First-principles data

| compound | symmetry | case | functional | energy of formation [eV/atom] | experiment |
|---|---|---|---|---|---|
| Ag₁₆Cd₇ZrSi₈O₃₂ | P1 | - | r2SCAN meta-GGA | -1.56 | - |
| Ba₃FeSbO₇ | I4mm | - | r2SCAN+U | -2.50 | - |
| Sc₆Fe₈Ga₂B₃₂O | Cm | no spin | r2SCAN meta-GGA | -0.39 | - |
| GeAs4Te7 | P-3m1 | - | r2SCAN meta-GGA | 0.02 | - |
| CaZrV2O8 | I-4m2 | - | r2SCAN meta-GGA | -3.06 | - |
| BaPt₃Al₅ | Cmcm | - | r2SCAN meta-GGA | -0.98 | - |
| Ni₂ZnSn | Fm3̄m | - | r2SCAN meta-GGA | -0.16 | - |
| V₇Zn | R3̄m | - | r2SCAN meta-GGA | 0.00 | - |
| NdNiSi₂ | Cmcm | - | r2SCAN meta-GGA | -0.85 | - |
| zinc-blende gallium antimonide | F4̄3m | - | r2SCAN meta-GGA | -0.23 | formation enthalpy = -41.8 kJ/mol (298 K) |
| Sr₇CuZr₈(BO₃)₁₆ | P1 | - | r2SCAN0 | -3.14 | - |
| KY₁₈Cu₅Si₆S₄₂ | R3 | - | r2SCANh | -1.79 | - |
| Zr2Se | Pnma | - | r2SCAN meta-GGA | -1.04 | - |
| calcium tellurate | Pbcn | - | r2SCAN+rVV10 | -2.02 | - |
| Ni₃ZnB₂ | C2/m | - | r2SCAN meta-GGA | -0.29 | - |
| Ra₂AuScO₄ | P4/mmm | - | r2SCAN meta-GGA | -2.68 | - |